DFT results

KTeF5 (Pnma) was studied in DFT (r2SCAN), where its magnetization M equals 0.00 μB per atom. Cs₁₀Cd₂O₇ (No. 2) was studied in DFT (r2SCAN), where its magnetization M equals 0.00 μB per atom. Within DFT (r2SCAN), RbAl(OH)₄ (No. 82) is found to have a magnetization M of 0.00 μB per atom. CeHfN₂ (No. 166) was studied in hybrid DFT (HSE06), where its magnetization M equals 0.00 μB per atom. Within DFT (r2SCAN), Rb₂Zn₃S₄ (No. 72) is found to have a magnetization M of 0.00 μB per atom. ZnBeTe₂ (No. 33) was studied in hybrid DFT (HSE06), where its magnetization M equals 0.00 μB per atom. Within DFT-PBE, V₉Pt (No. 123) is found to have a magnetization M of 0.00 μB per atom. NaCl-type lanthanum nitride was studied in r2SCAN+rVV10, where its magnetization M equals 0.00 μB per atom. Cs₂Li₅Pt₁₀ (No. 38) was studied in DFT-PBE, where its magnetization M equals 0.00 μB per atom. Within r2SCAN+rVV10, Pt₅GaP (No. 123) is found to have a magnetization M of 0.00 μB per atom. LiB₂PS₂ (No. 119) was studied in r2SCAN+rVV10, where its magnetization M equals 0.00 μB per atom. NiIr3 (Pm-3m) was studied in DFT (r2SCAN), where its magnetization M equals 0.60 μB per atom.